{"formula": "NOF3", "sg": "R3m", "case": "(12-32) surface", "xc": "r2SCAN+rVV10", "surface energy [J/m2]": 0.07}